Simulation summary

Bi2SSeTe, 2D form
functional: GGA-PBEsol
remark: doubtful
electron affinity: 4.7 eV

ordered PtS$_{0.25}$Se$_{1.75}$, two-dimensional crystal
functional: r²SCAN
remark: doubtful
electron affinity: 4.4 eV

MoO3-II in P21/m, sheet, 1 layer
functional: rVV10
electron affinity: 6.8 eV
experimental value: MoO3 (Pnma): electron affinity = 6.4 eV

rutile HfO2 in P42/mnm, (001) surface, 8.0 Å film
functional: DFT-LDA
electron affinity: 2.3 eV
experimental value: HfO2 (phase not stated): electron affinity = 2.7 eV

W2S3Te in Pmn21, sheet, 2 layers
functional: optB88-vdW
remark: doubtful
electron affinity: 5.3 eV

alpha-quartz germanium oxide (0001) surface in No. 154, 5.7 Å thin film
functional: PBE+D3(BJ)
electron affinity: 6.2 eV

InAlPAs (11-20) surface in No. 160, 8.2 Å thin film
functional: HSE
electron affinity: 3.7 eV

CdP$_{2}$SnS$_{6}$ in No. 148, two-dimensional crystal, 1L nanosheet
functional: PBE+D2
electron affinity: 3.8 eV

baddeleyite-type NbNO (001) surface, 10.3 Å thin film
functional: GGA-PBE
electron affinity: 5.2 eV

SiC (silicon carbide) in No. 12, (100) facet, 14.9 Å thin film
functional: DFT-LDA
electron affinity: 3.8 eV
experimental value: SiC (phase not stated): electron affinity = 4 eV

β-silicon nitride (0001) surface in No. 176, 7.3 Å thin film
functional: DFT-LDA
electron affinity: 4.2 eV
experimental value: Si3N4 (amorphous): electron affinity = 2 eV

ZnSiAsSb, (11-20) film, about 8 Å thick (on the ordered crystal's own axes)
functional: GGA-PBEsol
electron affinity: 4.6 eV

fluorite cadmium(II) fluoride (111) surface in No. 225, 15.6 Å thin film
functional: rVV10
electron affinity: 5.4 eV
experimental value: CdF2 (fluorite, Fm-3m): electron affinity = 4 eV (single crystal, photoemission yield)

trigonal Zn3SSeTe in P3m1, no. 156, (11-20)-oriented surface, t_film = 8.2 Å
functional: GGA-PBE
electron affinity: 3.8 eV

Bi$_{2}$Sb$_{4}$Se$_{6}$Te$_{3}$, S substitutional on Se (next to 3 Sb) in a sheet, substitution level 1/12
functional: DFT-LDA
remark: doubtful
electron affinity: 5.2 eV

NaScZn$_{4}$N$_{4}$ (100) surface in No. 10, 5.8 Å thin film
functional: r2SCAN+D3(BJ)
electron affinity: 2.6 eV

rhombohedral bismuth triselenide in No. 166, two-dimensional crystal, 1L nanosheet
functional: PBEsol+D3
electron affinity: 5.1 eV

SnPbO$_{2}$ in No. 129, two-dimensional crystal, 1L nanosheet
functional: rev-vdW-DF2
remark: doubtful
electron affinity: 2.1 eV

CdO, (001) film, about 7 Å thick, with Mg for the outermost Cd
functional: GGA-PBE
electron affinity: 3.5 eV

ThGeO4 in I41/a, (001) surface, 5.7 Å film
functional: HSE
electron affinity: 2.3 eV

GaAlNAs (11-20) surface in No. 160, 5.4 Å thin film
functional: r2SCAN+rVV10
electron affinity: 4.8 eV

Bi2AsSb3Se4Te5, sheet
functional: HSE
remark: doubtful
electron affinity: 4.3 eV

Li$_{4}$C$_{2}$PN$_{3}$ (110) surface in No. 38, 4.0 Å thin film
functional: GGA-PBE
electron affinity: 1.6 eV

Sn2GeSi in P3m1, (11-20) surface, 4.3 Å film, hydrogen-capped
functional: GGA-PBEsol
electron affinity: 3.0 eV

3R-MoS2 in R3m, sheet, 4 layers
functional: DFT-LDA
remark: doubtful
electron affinity: 4.7 eV
experimental value: MoS2 (P63/mmc): electron affinity = 4 eV

LiF (lithium fluoride), (001) facet, 22.0 Å thin film
functional: rSCAN
electron affinity: 0.4 eV
experimental value: LiF (Fm-3m): electron affinity = 1 eV (nanostructure, 15 nm nanocrystalline film on Si(001), not epitaxial, (e)

CsCdBr3 in P63/mmc, (10-10) surface, 13.2 Å film
functional: GGA-PBEsol
electron affinity: 2.7 eV

Sb$_{2}$SeTe$_{2}$ in No. 160, two-dimensional crystal, 1L nanosheet
functional: PBE+D4
remark: doubtful
electron affinity: 4.6 eV

WMo$_{2}$S$_{6}$ in No. 8, two-dimensional crystal, 1L nanosheet
functional: GGA-PBEsol
electron affinity: 4.1 eV

CsRbFCl (110) surface in No. 99, 6.3 Å thin film
functional: DFT-LDA
electron affinity: 1.3 eV

ordered InSe$_{0.5}$S$_{0.5}$ in No. 160, two-dimensional crystal, 4L
functional: r2SCAN+D4
remark: doubtful
electron affinity: 4.5 eV

3R-MoSSe in No. 160, two-dimensional crystal, 1L nanosheet
functional: DFT-LDA
remark: doubtful
electron affinity: 4.0 eV